SevenNet-0 (machine-learned potential) run on tetragonal ordered HgSn0.5Ge0.5P2 (I-4) finished: elastic constant C44 = 22.29 GPa, Poisson's ratio (Hill average) = 0.358, longitudinal speed of sound in a polycrystal = 3.812 km/s, transverse speed of sound in a polycrystal = 1.791 km/s, elastic Debye temperature = 205.9 K
PET-OMAD-S (machine-learned potential) run on tetragonal GeSi2 (I-4m2) finished: elastic constant C44 = 59.40 GPa, Poisson's ratio (Hill average) = 0.254, Vickers hardness (empirical estimate) = 7.167 GPa, longitudinal speed of sound in a polycrystal = 6.477 km/s, transverse speed of sound in a polycrystal = 3.721 km/s, elastic Debye temperature = 447.4 K